First-principles data

Crystal	System	Method	Remark	Result
CF4 adsorbed on hydroxylated monoclinic HfO2(001), with 7.6 bridging OH per nm²	coverage 0.95 per nm², intact	rev-vdW-DF2//r²SCAN+rVV10	not checked against measurements	ΔE_ads (negative means binding) -0.20 eV
atomic I on RhSi(011) (MnP prototype, axes b < a < c, Si-terminated) precovered with 20.2 Rh per square nanometre	slab cell with a surface area of 1.58 nm²	rev-vdW-DF2	this method missed its lab check on clean surfaces	binding energy to the surface (negative if bound) -3.65 eV; E_ads − E_ads(clean surface), positive if weaker -1.08 eV